Calculated properties

* tetragonal (P42/nmc) Hf0.5Zr0.5O2 with La on 9.38% of the cation sites and P on 9.38% of the cation sites, stress-free, one quasi-random Hf13Zr13La3P3O64 cell: DFT-PBEsol (remark: the same calculation in r2SCAN+rVV10 missed its lab check; the tetragonal cell is distorted, and is tetragonal only on average) mean static relative permittivity at constant strain 36.4, ε_min^S (static, smallest principal value) 29.4, intermediate principal static dielectric constant at constant strain 33.3, greatest principal value of the static relative permittivity tensor at zero strain change 46.6
* (In, Ta) co-doped rutile TiO₂ with 1 In and 1 Ta on Ti sites in 16 formula units, stress-free monoclinic cell (Cm), most stable ordering examined, axes of the rutile prototype with a ≤ b, constant-strain values for one domain at 0 K: DFT (LDA) (remark: the same calculation in r2SCAN+rVV10 missed its lab check; the rutile cell can't hold a distortion that may lower it; functionals disagree on how polar it is; the cell is polar, so this may be a frozen ferroelectric's response; undoped rutile TiO2 comes out much too soft) mean zero-frequency dielectric permittivity ε(0) 492, ε_s along a 228, static dielectric constant along b 228, static permittivity parallel to the c axis 1020
* (Sr, Ta) co-doped monoclinic ZrO₂ (P21/c) with 6.25% Sr and 12.5% Ta on the cation sites, zero stress, one Zr₂₆Ta₄Sr₂O₆₄ special quasirandom structure (SQS): DFT-r2SCAN mean static relative permittivity at constant strain 21.6, ε_min^S (static, smallest principal value) 17.2, intermediate principal static dielectric constant at constant strain 23.0, greatest principal value of the static relative permittivity tensor at zero strain change 24.7
* scandium-doped tetragonal ZrO₂ (space group P42/nmc) with Sc on 12.5% of its cation sites and compensating vacancies on 3.12% of its O sites, ε_xx = ε_yy = 0% referred to the polar phase's (111) plane, this phase's own lowest-energy orientation, one SQS realization, Zr₂₈Sc₄O₆₂: r2SCAN+rVV10 (remark: this method missed its lab check) mean static relative permittivity at constant strain 40.8, static permittivity normal to the film at fixed strain, with its fourfold axis at about 55° to the film's normal 37.6, ε_min^S (static, smallest principal value) 20.9, intermediate principal static dielectric constant at constant strain 48.3, greatest principal value of the static relative permittivity tensor at zero strain change 53.0
* rock-salt MgO:Hf with 1 Hf_Mg and 1 Mg vacancy in 16 formula units, most stable configuration found, fully relaxed (zero stress), space group I4/mmm, a ≤ b ≤ c in pseudocubic setting, single domain, clamped, 0 K: r2SCAN+rVV10 with PBEsol's Born charges and ε∞ (remark: this method missed its lab check; r2SCAN+rVV10 misses the rise in permittivity seen in real (Be,Mg)O films) mean zero-frequency dielectric permittivity ε(0) 10.9, ε_s along a 10.8, static dielectric constant along b 10.8, static permittivity parallel to the c axis 11.3
* polar Pca2₁ Hf₀.₅Zr₀.₅O₂ with cation-site fractions of 3.12% Y and 3.12% P, zero stress, one Hf₁₅Zr₁₅YPO₆₄ special quasirandom structure (SQS): DFT-PBEsol mean static relative permittivity at constant strain 24.5, static relative permittivity ε_r along the long axis a at constant strain 21.3, static dielectric constant along b at fixed strain 26.2, static dielectric constant along the polar c axis at fixed strain 26.1
* perovskite SrZrO₃ with 1 Y and 1 Ta both substituting for Zr per 8 formula units, most stable configuration found, fully relaxed (zero stress), space group P-1, a ≤ b ≤ c in pseudocubic setting, single domain, clamped, 0 K: DFT (LDA) (remark: the same calculation in r2SCAN+rVV10 missed its lab check) mean zero-frequency dielectric permittivity ε(0) 36.8, ε_s along a 42.2, static dielectric constant along b 37.8, static permittivity parallel to the c axis 30.5
* polar orthorhombic (Pca21) HfO₂ with Y on 12.5% of the cation sites and compensating vacancies on 3.12% of the O sites, film orientation (001), +2% biaxial strain, Hf₂₈Y₄O₆₂ simulation cell, one quasi-random structure: DFT (LDA) (remark: not checked against measurements) mean static relative permittivity at constant strain 23.3, low-frequency dielectric constant along the growth direction at constant strain 24.3, average high-frequency dielectric constant ε_∞ 4.98, static relative permittivity ε_r along the long axis a at constant strain 20.3, static dielectric constant along b at fixed strain 25.2, static dielectric constant along the polar c axis at fixed strain 24.3
* polar orthorhombic (Pca21) Hf0.5Zr0.5O2 with Ti on 12.5% of the cation sites, (001) film at -2% biaxial strain, one quasi-random Hf14Zr14Ti4O64 cell: r2SCAN+rVV10 (remark: not checked against measurements) mean static relative permittivity at constant strain 24.6, low-frequency dielectric constant along the growth direction at constant strain 26.5, average high-frequency dielectric constant ε_∞ 5.17, static relative permittivity ε_r along the long axis a at constant strain 21.7, static dielectric constant along b at fixed strain 25.6, static dielectric constant along the polar c axis at fixed strain 26.5
* Ge/Ce co-doped tetragonal Hf₀.₅Zr₀.₅O₂ (P42/nmc) with 6.25% Ge and 6.25% Ce on the cation sites, zero stress, one Hf₁₄Zr₁₄Ge₂Ce₂O₆₄ special quasirandom structure (SQS): DFT-HSE06 (remark: the same calculation in r2SCAN+rVV10 missed its lab check; functionals disagree widely) mean static relative permittivity at constant strain 32.4, ε_min^S (static, smallest principal value) 29.9, intermediate principal static dielectric constant at constant strain 30.2, greatest principal value of the static relative permittivity tensor at zero strain change 37.1
* polar Pca2₁ HfO₂ with cation-site fractions of 12.5% Sc and 6.25% Mo, zero stress, one Hf₂₆Sc₄Mo₂O₆₄ special quasirandom structure (SQS): DFT (LDA) mean static relative permittivity at constant strain 22.9, static relative permittivity ε_r along the long axis a at constant strain 19.9, static dielectric constant along b at fixed strain 25.4, static dielectric constant along the polar c axis at fixed strain 23.4
* Si/Ti co-doped tetragonal ZrO₂ (P42/nmc) with 3.12% Si and 3.12% Ti on the cation sites, zero stress, one Zr₃₀SiTiO₆₄ special quasirandom structure (SQS): DFT-r2SCAN (remark: the same calculation in r2SCAN+rVV10 missed its lab check) mean static relative permittivity at constant strain 49.4, ε_min^S (static, smallest principal value) 19.5, intermediate principal static dielectric constant at constant strain 61.3, greatest principal value of the static relative permittivity tensor at zero strain change 67.4